Computed values

AsCsH2 [Cm] / r2SCAN / electron effective mass: 0.72 mₑ